Ba3SrNb2O9 [P63/mmc], at 6 gigapascals
functional: revPBE
direction-averaged hole mass m_h (harmonic mean): 2.656 m_e